| compound | system | functional | remark | interfacial O–B contact density (O in the film, B in the electrode) [per nm²] | minimum distance between O in the film and B in the electrode [angstrom] | interatomic distance averaged over O(film)···B(electrode) contacts [angstrom] | interfacial Zr–B contact density (Zr in the film, B in the electrode) [per nm²] | minimum distance between Zr in the film and B in the electrode [angstrom] | interatomic distance averaged over Zr(film)···B(electrode) contacts [angstrom] |
|---|---|---|---|---|---|---|---|---|---|
| short-circuited TiB2(0001)/Hf0.5Zr0.5O2(001)/TiB2(0001) capacitor with a polar Pca2_1 film and B-terminated electrodes | 8 cation planes thick, ordered alloy, AlB2-type TiB2 strained to fit the film, abrupt single-domain model, polarization counted from cubic fluorite, at the interface that the polarization points away from | r²SCAN+rVV10 | not checked against measurements | 12.6 | 1.47 | 1.51 | 7.6 | 2.62 | 2.79 |